compound & case & functional & remark & result \\
\hline
wurtzite AlN & defect pair of a Si atom occupying an Al lattice site and a Ca atom occupying an Al lattice site, charge +1, spin 1/2, about C1 symmetry, nucleus: Al with 4 N at 1.86 to 1.94 Å, 1.94 Å from the atom with the most spin & DD-PBE0 on HSE06 geometries & - & quadrupole coupling eQVzz/h of ²⁷Al 9.23 MHz; net spin on the atom (in its Voronoi cell) -0.001 electrons \\
corundum (Al2O3) & Re atom occupying an Al lattice site, charge +1, spin 3/2, about C3 symmetry, nucleus: Al with 6 O at 1.85 to 1.98 Å, 3.53 Å from the atom with the most spin, mean of 3 alike & PBEsol on HSE06 geometries & the sign means little, as η is near 1 & quadrupole coupling eQVzz/h of ²⁷Al -1.36 MHz \\